{"formula": "amorphous Ta3N5", "case": "reaction Ta-N + CH3OH → Ta-OCH3 + H-N of one molecule with one Ta-N bond, at one 2.11 Å bond picked for a low transition state, with the attacked Ta bonded to 6 N, and the leaving N to 4 Ta at angles of 95°, 119° and 148° to the bond, at the transition state", "xc": "r2SCAN+rVV10", "remark": "a learned potential made the glass; other bonds change too; the attacked bond doesn't fully break", "imaginary frequency (rest of the glass fixed) [cm^-1]": 1281, "Ta–N distance (attacked atom to leaving atom) [angstrom]": 2.21, "distance from the molecule-derived O to the attacked Ta site [angstrom]": 2.25, "r(O_mol···H_transferred) [angstrom]": 1.21, "leaving N–transferred H separation [angstrom]": 1.36}
{"formula": "a-ZnSnO3", "case": "reaction Zn-O + NH3 → Zn-NH2 + H-O of one molecule with one Zn-O bond, at one 2.1 Å bond picked as typical, with the attacked Zn bonded to 6 O, and the leaving O to 3 Zn and 1 Sn at angles of 89°, 107° and 148° to the bond, at the transition state", "xc": "r2SCAN+rVV10", "remark": "a learned potential made the glass; other bonds change too", "imaginary frequency (rest of the glass fixed) [cm^-1]": 273, "Zn–O distance (attacked atom to leaving atom) [angstrom]": 2.81, "distance from the molecule-derived N to the attacked Zn site [angstrom]": 2.41, "r(N_mol···H_transferred) [angstrom]": 1.28, "leaving O–transferred H separation [angstrom]": 1.17}
{"formula": "a-GeS2", "case": "reaction S-S + H2O → S-OH + H-S of one molecule with one S-S bond, at one 2.06 Å bond picked for a low transition state, with the attacked S bonded to 1 S and 1 Ge, and the leaving S to 1 S and 1 Ge at an angle of 106° to the bond, at the transition state", "xc": "r2SCAN+rVV10", "remark": "a learned potential made the glass; other bonds change too", "imaginary frequency (rest of the glass fixed) [cm^-1]": 86, "separation between the attacked S and the departing S [angstrom]": 3.08, "distance from the molecule-derived O to the attacked S site [angstrom]": 2.96, "r(O_mol···H_transferred) [angstrom]": 0.97, "leaving S–transferred H separation [angstrom]": 2.22}
{"formula": "Si22C22O33H66 supercell representing low-k OSG (SiCOH) with one terminal methyl per Si", "case": "reaction Si-O + CH3OH → Si-OCH3 + H-O of one molecule with one Si-O bond, TS, one typical site with d(Si–O) = 1.63 Å and ∠Si–O–Si = 148° before reaction, attacked Si bound to 3 O + 1 C, leaving O to 2 Si", "xc": "r2SCAN+rVV10", "remark": "the glass is a bond-switching model", "imaginary frequency (rest of the glass fixed) [cm^-1]": 85, "Si–O distance (attacked atom to leaving atom) [angstrom]": 1.93, "distance from the molecule-derived O to the attacked Si site [angstrom]": 1.84, "r(O_mol···H_transferred) [angstrom]": 1.36, "leaving O–transferred H separation [angstrom]": 1.09}
{"formula": "a-SiC:H (42 at.% H, Si40C44H60)", "case": "reaction Si-CH3 + H2S → Si-SH + CH4 of one molecule with one Si-CH3 bond, one representative 1.89 Å bond, the attacked silicon having 4 C neighbours and the leaving C having 3 H and 1 Si neighbours at 111°, 111° and 112° from the bond, at the transition state", "xc": "r2SCAN+rVV10", "remark": "the glass is a bond-switching model", "imaginary frequency (rest of the glass fixed) [cm^-1]": 129, "Si–C distance (attacked atom to leaving atom) [angstrom]": 2.42, "distance from the molecule-derived S to the attacked Si site [angstrom]": 3.92, "r(S_mol···H_transferred) [angstrom]": 2.21, "leaving C–transferred H separation [angstrom]": 1.14}
{"formula": "BPSG (Si28B6P4O75 model, Si:B:P = 14:3:2)", "case": "reaction B-O + H2S → B-SH + H-O of one molecule with one B-O bond, transition-state structure at a typical bond of length 1.35 Å, where the B under attack has 3 O neighbors and the departing O has 1 B and 1 Si, at 142° to the bond", "xc": "r2SCAN+rVV10", "remark": "the glass is a bond-switching model", "imaginary frequency (rest of the glass fixed) [cm^-1]": 915, "B–O distance (attacked atom to leaving atom) [angstrom]": 1.60, "distance from the molecule-derived S to the attacked B site [angstrom]": 2.08, "r(S_mol···H_transferred) [angstrom]": 1.67, "leaving O–transferred H separation [angstrom]": 1.19}
{"formula": "a-MgSiO3", "case": "reaction Mg-O + H2 → Mg-H + H-O of one molecule with one Mg-O bond, representative Mg–O bond of 1.99 Å, attacked Mg 5-coordinated by O, leaving O bonded to 1 Si and 2 Mg at 121° and 145° to the bond, transition state", "xc": "r2SCAN+rVV10", "remark": "a learned potential made the glass; other bonds change too; the attacked bond doesn't fully break; a higher saddle may lie on the way", "imaginary frequency (rest of the glass fixed) [cm^-1]": 220, "Mg–O distance (attacked atom to leaving atom) [angstrom]": 2.53, "d(Mg–H) between the attacked atom and the attacking atom from the molecule [angstrom]": 1.90, "r(attacking H···transferred H) [angstrom]": 1.78, "leaving O–transferred H separation [angstrom]": 0.99}
{"formula": "a-GeSe", "case": "reaction Ge-Ge + H2S → Ge-SH + H-Ge of one molecule with one Ge-Ge bond, at one 2.6 Å bond picked for a low transition state, with the attacked Ge bonded to 2 Se and 1 Ge, and the leaving Ge to 2 Se and 2 Ge at angles of 103°, 110° and 127° to the bond, at the transition state", "xc": "r2SCAN+rVV10", "remark": "a learned potential made the glass; other bonds change too", "imaginary frequency (rest of the glass fixed) [cm^-1]": 565, "separation between the attacked Ge and the departing Ge [angstrom]": 2.99, "distance from the molecule-derived S to the attacked Ge site [angstrom]": 2.45, "r(S_mol···H_transferred) [angstrom]": 1.77, "leaving Ge–transferred H separation [angstrom]": 1.73}
{"formula": "amorphous SiO2 with one OH group to six Si (modelled as Si36O75H6)", "case": "reaction Si-O + CH3OH → Si-OCH3 + H-O of one molecule with one Si-O bond, at one 1.63 Å bond picked for a low transition state, with the attacked Si bonded to 4 O, and the leaving O to 2 Si at an angle of 136° to the bond, at the transition state", "xc": "r2SCAN+rVV10", "remark": "the glass is a bond-switching model", "imaginary frequency (rest of the glass fixed) [cm^-1]": 886, "Si–O distance (attacked atom to leaving atom) [angstrom]": 1.93, "distance from the molecule-derived O to the attacked Si site [angstrom]": 1.73, "r(O_mol···H_transferred) [angstrom]": 1.18, "leaving O–transferred H separation [angstrom]": 1.25}
{"formula": "SiCO glass without hydrogen (carbon content 9 at.%, represented by Si42C10O64)", "case": "reaction Si-C + HBr → Si-Br + H-C of one molecule with one Si-C bond, at one 1.97 Å bond picked for a low product, with the attacked Si bonded to 3 O and 1 C, and the leaving C to 4 Si at angles of 100°, 110° and 111° to the bond, at the transition state", "xc": "r2SCAN+rVV10", "remark": "the glass is a bond-switching model; other bonds change too; the highest of 2 saddles; a higher saddle may lie on the way", "imaginary frequency (rest of the glass fixed) [cm^-1]": 75, "Si–C distance (attacked atom to leaving atom) [angstrom]": 2.22, "distance from the molecule-derived Br to the attacked Si site [angstrom]": 2.62, "r(Br_mol···H_transferred) [angstrom]": 2.43, "leaving C–transferred H separation [angstrom]": 3.28}
{"formula": "a-LaAlO3", "case": "reaction Al-O + H2S → Al-SH + H-O of one molecule with one Al-O bond, at one 1.73 Å bond picked for a low transition state, with the attacked Al bonded to 4 O, and the leaving O to 2 Al and 1 La at angles of 114° and 138° to the bond, at the transition state", "xc": "r2SCAN+rVV10", "remark": "a learned potential made the glass; other bonds change too; the attacked bond doesn't fully break", "imaginary frequency (rest of the glass fixed) [cm^-1]": 207, "Al–O distance (attacked atom to leaving atom) [angstrom]": 1.79, "distance from the molecule-derived S to the attacked Al site [angstrom]": 2.77, "r(S_mol···H_transferred) [angstrom]": 1.35, "leaving O–transferred H separation [angstrom]": 1.90}
{"formula": "amorphous hydrogenated silicon carbonitride (a-SiCN:H) containing 21 at.% hydrogen (Si46N32C26H28 model)", "case": "reaction Si-N + HCl → Si-Cl + H-N of one molecule with one Si-N bond, at one 1.71 Å bond picked for a low transition state and as typical, with the attacked Si bonded to 1 H and 3 N, and the leaving N to 1 H and 2 Si at angles of 92° and 131° to the bond, at the transition state", "xc": "r2SCAN+rVV10", "remark": "the glass is a bond-switching model; the highest of 2 saddles; the attacked bond doesn't fully break", "imaginary frequency (rest of the glass fixed) [cm^-1]": 381, "Si–N distance (attacked atom to leaving atom) [angstrom]": 1.77, "distance from the molecule-derived Cl to the attacked Si site [angstrom]": 3.49, "r(Cl_mol···H_transferred) [angstrom]": 1.46, "leaving N–transferred H separation [angstrom]": 1.48}
{"formula": "amorphous SiOₓ with x = 1.5 (modelled as Si44O66)", "case": "reaction Si-O + H2 → Si-H + H-O of one molecule with one Si-O bond, at one 1.66 Å bond picked for a low transition state, with the attacked Si bonded to 3 O and 1 Si, and the leaving O to 2 Si at an angle of 121° to the bond, at the transition state", "xc": "r2SCAN+rVV10", "remark": "the glass is a bond-switching model", "imaginary frequency (rest of the glass fixed) [cm^-1]": 1192, "Si–O distance (attacked atom to leaving atom) [angstrom]": 1.83, "d(Si–H) between the attacked atom and the attacking atom from the molecule [angstrom]": 1.75, "r(attacking H···transferred H) [angstrom]": 1.16, "leaving O–transferred H separation [angstrom]": 1.12}
{"formula": "silicon-rich amorphous SiN:H containing 13 at.% hydrogen (modeled as Si52N56H16)", "case": "reaction Si-N + HCl → Si-Cl + H-N of one molecule with one Si-N bond, at one 1.76 Å bond picked for a low product, with the attacked Si bonded to 1 H, 2 N and 1 Si, and the leaving N to 3 Si at angles of 119° and 125° to the bond, at the transition state", "xc": "r2SCAN+rVV10", "remark": "the glass is a bond-switching model; the highest of 2 saddles; leaves out any barrier to the bond's final parting; a higher saddle may lie on the way", "imaginary frequency (rest of the glass fixed) [cm^-1]": 45, "Si–N distance (attacked atom to leaving atom) [angstrom]": 1.93, "distance from the molecule-derived Cl to the attacked Si site [angstrom]": 2.49, "r(Cl_mol···H_transferred) [angstrom]": 2.45, "leaving N–transferred H separation [angstrom]": 1.04}
{"formula": "a-InGaZnO4", "case": "reaction In-O + H2 → In-H + H-O of one molecule with one In-O bond, one representative 2.26 Å bond, the attacked indium having 6 O neighbours and the leaving O having 2 Zn and 2 In neighbours at 90°, 99° and 132° from the bond, at the transition state", "xc": "r2SCAN+rVV10", "remark": "a learned potential made the glass; reducing the cations instead may be far more favourable", "imaginary frequency (rest of the glass fixed) [cm^-1]": 589, "In–O distance (attacked atom to leaving atom) [angstrom]": 2.80, "d(In–H) between the attacked atom and the attacking atom from the molecule [angstrom]": 2.07, "r(attacking H···transferred H) [angstrom]": 0.89, "leaving O–transferred H separation [angstrom]": 1.34}